Calculated properties

When VFe3Se4 (vanadium iron selenide) [P-43m] is calculated with PET-OMat-S (machine-learned potential) (remark: without LO-TO splitting), the highest zone-center phonon is 297 cm-1. When Ta2GeSi3 [Amm2] is calculated with PET-MAD-S 1.6 (machine-learned potential) (remark: without LO-TO splitting), the highest zone-center phonon is 304 cm-1.